| Crystal | Space group | Method | Interband ε_2 at 3 eV | Interband ε_2 at 5 eV |
|---|---|---|---|---|
| Ca3Zn9In2 | Immm | r²SCAN | 11 | 4.3 |